formula  system  theory  remark  activation barrier (from the adsorbed state) [eV]  transition-state energy (relative to the separated reactants) [eV]  reverse barrier [eV]
(100) surface of Si0.5Ge0.5 in the 2×1 reconstruction with one F at each end of every dimer  etch step (*Ge)(*Si)(*SiF)GeF + HF(g) → (*Ge)(*SiF)GeF2 + *SiH (HF breaking the Ge-Si back bond), at the Ge that starts bonded to F at 1.75, Si at 2.40, Si at 2.47 and Ge at 2.44 Å, whose 2.40 Å bond breaks, 1.22 nm² cell  rev-vdW-DF2//r²SCAN+rVV10  r2SCAN+rVV10 missed its lab check on barriers; one random arrangement of the alloy  1.74  1.23  1.20